[DFT (r2SCAN)] CaMgPt (P-62m, hexagonal): minimum magnesium–platinum bond distance d_min = 2.77 Å, minimum calcium–platinum bond distance d_min = 3.01 Å
[DFT (r2SCAN)] Pd9Al2Te (P4/mmm, tetragonal): ⟨q_Bader⟩(Pd) = -0.42 e, ⟨q_Bader⟩(Al) = 1.72 e, ⟨q_Bader⟩(Te) = 0.37 e
[DFT (r2SCAN)] Ce2UOs3 (R-3m, rhombohedral): reflectance trough wavelength = 650 nm, reflectance at the dip = 55 %
[DFT (r2SCAN)] Pd3CuAu4 (C2/m, monoclinic): orbital-resolved DOS at EF for Pd 4d (eV⁻¹ per Pd atom) = 0.31, orbital-resolved DOS at EF for Cu 3d (eV⁻¹ per Cu atom) = 0.081, orbital-resolved DOS at EF for Au 5d (eV⁻¹ per Au atom) = 0.11
[r²SCAN+rVV10] CsCuZrSeS2 (Cmcm, orthorhombic): Cu NQCC (absolute value) = 2.15 MHz, highest ν_NQR(Cu) = 1.20 MHz, electric field gradient Vzz at Zr = 3.24 ×10²¹ V/m², zirconium electric field gradient (EFG) asymmetry parameter = 0.25, Zr NQCC (absolute value) = 13.8 MHz, highest ν_NQR(Zr) = 4.09 MHz
[r²SCAN shifted to the HSE06 gap+SOC] YIrH6 (R-3m, rhombohedral): ordinary index no at 589 nm (E ⊥ c) = 2.61, nc(589 nm) = 2.68
[DFT (r2SCAN)] Mg2ZrRh3 (P-3m1, trigonal): hyperbolic spectral bandwidth Δ(ħω) = 0.00 eV, average interband ε₂ between 800 and 2500 nm = 41
[DFT (r2SCAN)] SrMg2AuGa (I4mm, tetragonal): electric field gradient Vzz at Sr = 4.33 ×10²¹ V/m², strontium electric field gradient (EFG) asymmetry parameter = 0.00, Sr NQCC (absolute value) = 31.9 MHz, highest ν_NQR(Sr) = 5.32 MHz, electric field gradient Vzz at Mg = 0.24 ×10²¹ V/m², magnesium electric field gradient (EFG) asymmetry parameter = 0.04
[DFT (r2SCAN)] TaNb5W4 (P4/mmm): intensity reflection coefficient at 450 nm = 53 %, intensity reflection coefficient at 550 nm = 55 %, intensity reflection coefficient at 633 nm = 58 %, intensity reflection coefficient at 650 nm = 58 %
[DFT (r2SCAN)] La2Ru3Sn5 (Ibam, orthorhombic): Fermi-level DOS including spin-orbit effects = 0.22 per eV per atom
[DFT (r2SCAN)] Dy3NS3 (Pnma, orthorhombic): electron DOS effective mass = 0.63 m0, CB effective density of states at 300 K = 1.3e+19 per cm³, CB1–CB2 separation = 0.28 eV, effective hole mass = 1.4 m0, mh* (DOS) = 1.8 m0, NV (300 K) = 6.3e+19 per cm³
[DFT (r2SCAN)] Gd2O2Te (I4/mmm): stiffness coefficient c11 = 186 GPa, stiffness coefficient c12 = 44.2 GPa, stiffness coefficient c13 = 41.3 GPa, stiffness coefficient c33 = 129 GPa, stiffness coefficient c44 = 22.7 GPa, stiffness coefficient c66 = 61.2 GPa
[DFT (r2SCAN)] Sc2Ir5Sn (Pbam, orthorhombic), 119Sn Mössbauer effect: Sn isomer shift δ (vs. CaSnO3 or SnO2) = 1.28 mm/s, nuclear quadrupole splitting of Sn = 0.51 mm/s, electric field gradient Vzz at Sn = -6.14 ×10²¹ V/m², tin electric field gradient (EFG) asymmetry parameter = 0.22
[DFT (r2SCAN)] η-W6Fe6C: ε1 at 633 nm = -2.5, imaginary part of the dielectric constant at a wavelength of 633 nm = 29
[DFT (r2SCAN)] Np2ONS (P3m1): electron DOS effective mass = 13 m0, CB effective density of states at 300 K = 1.1e+21 per cm³, ΔE to next CB (same spin) = 0.04 eV, opposite-spin CB edge relative to the overall CB minimum = 0.36 eV, effective hole mass = 47 m0, mh* (DOS) = 34 m0
[DFT (r2SCAN)] La4PdZn (P4/mcc, tetragonal): volume = 30.3 Å^3/atom
[DFT (r2SCAN)] La2Ir2In (P4/mbm), 193Ir Mössbauer spectrum: Ir isomer shift δ (vs. Ir metal) = 1.87 mm/s
[DFT (r2SCAN)] PbYCuSe3 (Cmcm, orthorhombic): volume = 24.3 Å^3/atom
[DFT (r2SCAN)] Hf3Fe5P4 (Pm, monoclinic): volume = 13.3 Å^3/atom
[DFT (r2SCAN)] Y2PtGeSi (C2/m, monoclinic): ⟨q_Bader⟩(Y) = 1.66 e, ⟨q_Bader⟩(Pt) = -1.74 e, ⟨q_Bader⟩(Ge) = -1.41 e, ⟨q_Bader⟩(Si) = -0.17 e
[DFT (r2SCAN)] Ca4PtAg3 (P4/mmm, tetragonal): Fermi-level DOS including spin-orbit effects = 0.63 per eV per atom
[DFT (r2SCAN)] NaBiWMoO8 (I-4, tetragonal): Bi NQCC (absolute value) = 14.4 MHz, highest ν_NQR(Bi) = 2.39 MHz, electric field gradient Vzz at W = 24.6 ×10²¹ V/m², tungsten electric field gradient (EFG) asymmetry parameter = 0.00, electric field gradient Vzz at Mo = 1.75 ×10²¹ V/m², molybdenum electric field gradient (EFG) asymmetry parameter = 0.00
[r²SCAN+rVV10] InTa2Te4 (Imm2): number of electrons in occupied 5s states per In atom = 1.8, indium 5s band centre (filled states only, Fermi level at zero) = -3.95 eV, number of electrons in occupied 5p states per In atom = 1.2, number of electrons in occupied 5d states per Ta atom = 4.2, tantalum 5d band centre (filled states only, Fermi level at zero) = -2.28 eV, number of electrons in occupied 5s states per Te atom = 1.7
[r²SCAN+rVV10] ordered SrSe0.5S0.5 (R3m, rhombohedral): energy spacing of the two uppermost valence bands = 0.00 eV